Simulation summary

Task: estimate the r2SCAN+rVV10 result for CH₃/a-HfO₂ with 6.7 surface OH groups per nm² (0.84 intact molecules per nm²) (remark: one small patch, and a learned potential made the glass).
Answer: adsorbate charge state from Bader charge analysis (net charge, electron gain negative) 0.02 e, change in vacuum level on adsorption 0.00 eV and adsorbate spin magnetic moment from Hirshfeld partitioning (absolute value) 0.91 Bohr magnetons

Task: estimate the r2SCAN+rVV10 result for AlMe3 adsorbed on hydroxylated anatase TiO2(001), with 4.7 terminal OH per nm² (coverage 0.78 per nm², intact) (remark: the real surface's reconstruction is left out; at best metastable, as a reacted form is lower in r2SCAN+rVV10).
Answer: adsorbate charge state from Bader charge analysis (net charge, electron gain negative) 0.06 e and change in vacuum level on adsorption 0.29 eV

Task: estimate the r2SCAN+rVV10 result for RuCp2 adsorbed on amorphous SiO2 with 4.1 Si-CH3 per nm² (0.69 intact molecules per nm²) (remark: one small patch, and a learned potential made the glass).
Answer: adsorbate charge state from Bader charge analysis (net charge, electron gain negative) 0.01 e and change in vacuum level on adsorption -0.02 eV

Q: What does rev-vdW-DF2 give for atomic iridium on the Ir(111) surface precovered with iodine at 2.9 atoms/nm² (lateral cell area: 1.03 nm²)?
A: The sum of net atomic Bader charges over the adsorbate is -0.08 e, the adsorption-induced work function change is 0.25 eV and the highest-frequency harmonic mode of the adsorbate is 137 cm^-1.

Task: estimate the rev-vdW-DF2 result for RuH(PF₂) on Ru(0001).
Answer: sum of net atomic Bader charges over the adsorbate -0.33 e, work function shift on adsorption at 1 adsorbate per 1.02 nm² 0.03 eV and highest-frequency harmonic mode of the adsorbate 1373 cm^-1

Task: estimate the rev-vdW-DF2 result for CH₂CHCHC adspecies on the Si termination of C54 TiSi₂(111) (remark: the surface itself rearranges).
Answer: sum of net atomic Bader charges over the adsorbate -2.32 e, work function shift on adsorption at 1 adsorbate per 1.36 nm² -0.24 eV and highest-frequency harmonic mode of the adsorbate 3043 cm^-1

Task: estimate the rev-vdW-DF2 result for Co(CO)₂(ads) on CoSi₂(110) with Co/Si termination (remark: some starts fell apart, so it may be short-lived).
Answer: sum of net atomic Bader charges over the adsorbate -0.39 e, work function shift on adsorption at 1 adsorbate per 1.21 nm² 0.36 eV and highest-frequency harmonic mode of the adsorbate 1990 cm^-1

Task: estimate the r2SCAN+rVV10 result for H₂O₂ adsorbed on Si₀.₅Ge₀.₅(100) with OH on the Si and H on the Ge of each dimer, on alternate sides of the row (0.82 intact molecules per nm²) (remark: one random arrangement of the alloy; at best metastable, as a reacted form is lower in r2SCAN+rVV10).
Answer: adsorbate charge state from Bader charge analysis (net charge, electron gain negative) -0.04 e and change in vacuum level on adsorption 0.41 eV

Task: estimate the rev-vdW-DF2 result for Ti(HI)(NH)I₃(ads) on TiN(100) with N/Ti termination.
Answer: sum of net atomic Bader charges over the adsorbate -0.92 e, work function shift on adsorption at 1 adsorbate per 1.07 nm² 0.90 eV and highest-frequency harmonic mode of the adsorbate 3404 cm^-1

Q: What does r2SCAN+rVV10 give for AlMe2Cl adsorbed on GaN(0001), with three F for every four top Ga atoms (0.95 intact molecules per nm²) (remark: the slab has an unscreened polarization field; at best metastable, as a reacted form is lower in r2SCAN+rVV10; a bond of the surface opens)?
A: The adsorbate charge state from Bader charge analysis (net charge, electron gain negative) is 0.58 e and the change in vacuum level on adsorption is -0.53 eV.

Q: What does r2SCAN+rVV10 give for CO adsorbed on W(110), with half a layer of O in threefold hollows (2×1) (coverage 0.88 per nm², intact)?
A: The adsorbate charge state from Bader charge analysis (net charge, electron gain negative) is -0.44 e and the work function change upon adsorption is 0.23 eV.

Q: What does rev-vdW-DF2 give for Al(Me-amd)(C2H5) adsorbed on Al/Sc-terminated Al3Sc(111) (Me-amd: N,N'-dimethylacetamidinate)?
A: The sum of net atomic Bader charges over the adsorbate is -0.09 e, the work function shift on adsorption at 1 adsorbate per 1.16 nm² is -0.95 eV and the highest-frequency harmonic mode of the adsorbate is 3036 cm^-1.

Q: What does r2SCAN+rVV10 give for adsorbed InCl₃ on the distorted bare c-TaN(100) surface (0.65 intact molecules per nm²) (remark: partly dissociated, with a bond stretched by over 18%; the thin slab distorts; the surface is metastable, as it has a lower form; at best metastable, as a reacted form is lower in r2SCAN+rVV10)?
A: The adsorbate charge state from Bader charge analysis (net charge, electron gain negative) is -1.36 e and the work function change upon adsorption is 0.39 eV.

Q: What does r2SCAN+rVV10 give for Co(acac)2/hydroxylated α-Al₂O₃(0001), bridging OH density 15.3 nm⁻² (0.73 intact molecules per nm²)?
A: The adsorbate charge state from Bader charge analysis (net charge, electron gain negative) is -0.04 e, the change in vacuum level on adsorption is 0.03 eV and the adsorbate spin magnetic moment from Hirshfeld partitioning (absolute value) is 2.93 Bohr magnetons.

Task: estimate the r2SCAN+rVV10 result for pyridine adsorbed on bare Si(100), with buckled dimers (p(2×2)) (0.85 intact molecules per nm²).
Answer: adsorbate charge state from Bader charge analysis (net charge, electron gain negative) -0.11 e and change in vacuum level on adsorption -1.36 eV

Task: estimate the rev-vdW-DF2 result for CCCHCHCC(ads) on NiAl(110) with Al/Ni termination.
Answer: sum of net atomic Bader charges over the adsorbate -2.67 e, work function shift on adsorption at 1 adsorbate per 0.94 nm² -0.52 eV and highest-frequency harmonic mode of the adsorbate 3054 cm^-1

Task: estimate the r2SCAN+rVV10 result for HfCl₄ adsorbate on a clean amorphous InGaZnO₄ substrate (0.86 intact molecules per nm²) (remark: one small patch, and a learned potential made the glass).
Answer: adsorbate charge state from Bader charge analysis (net charge, electron gain negative) 0.03 e and change in vacuum level on adsorption 0.40 eV

Task: estimate the rev-vdW-DF2 result for Ti(CH2)Cl3 adsorbed on Al-terminated γ-TiAl(110).
Answer: sum of net atomic Bader charges over the adsorbate -2.61 e, work function shift on adsorption at 1 adsorbate per 1.37 nm² 0.31 eV and highest-frequency harmonic mode of the adsorbate 2931 cm^-1

Task: estimate the rev-vdW-DF2 result for SiI₃/TiSi(210) (Si termination, lattice parameters b < c < a) (remark: an adsorbate has partly split; some starts fell apart, so it may be short-lived).
Answer: sum of net atomic Bader charges over the adsorbate -0.78 e, work function shift on adsorption at 1 adsorbate per 0.97 nm² 0.23 eV and highest-frequency harmonic mode of the adsorbate 255 cm^-1

Task: estimate the rev-vdW-DF2 result for BI2 adsorbed on Mo(110) precovered with 23.2 B per nm² (1.12 nm² cell).
Answer: sum of net atomic Bader charges over the adsorbate 0.02 e, adsorption-induced work function change -0.59 eV and highest-frequency harmonic mode of the adsorbate 735 cm^-1

Task: estimate the r2SCAN+rVV10 result for NO on clean Ta(110) (0.81 intact molecules per nm²) (remark: at best metastable, as a reacted form is lower in r2SCAN+rVV10).
Answer: adsorbate charge state from Bader charge analysis (net charge, electron gain negative) -1.69 e, work function change upon adsorption -0.09 eV and adsorbate spin magnetic moment from Hirshfeld partitioning (absolute value) 0.00 Bohr magnetons

Task: estimate the rev-vdW-DF2 result for H₂ on acac-precovered Rh(111) (1.3 acac/nm²) (1.57 nm² cell, acac: acetylacetonate) (remark: it may split as it lands).
Answer: sum of net atomic Bader charges over the adsorbate 0.02 e, adsorption-induced work function change -0.07 eV and highest-frequency harmonic mode of the adsorbate 2289 cm^-1

Q: What does rev-vdW-DF2 give for Mo(HBr)(NH2)Br adsorbed on Mo/N-terminated β-Mo2N(001) (remark: some starts fell apart, so it may be short-lived)?
A: The sum of net atomic Bader charges over the adsorbate is -0.44 e, the work function shift on adsorption at 1 adsorbate per 1.08 nm² is -0.63 eV and the highest-frequency harmonic mode of the adsorbate is 3400 cm^-1.

Task: estimate the r2SCAN+rVV10 result for TiCl₄ on the bare In₂O₃(111) surface, bixbyite structure (0.56 intact molecules per nm²) (remark: partly dissociated, with a bond stretched by over 18%; at best metastable, as a reacted form is lower in r2SCAN+rVV10; a bond of the surface opens).
Answer: adsorbate charge state from Bader charge analysis (net charge, electron gain negative) -0.28 e and change in vacuum level on adsorption 0.55 eV